Calculated properties

According to r²SCAN, Y6CoRh [Pmn21] has a magnetic moment per atom of 0.07 μ_B/atom.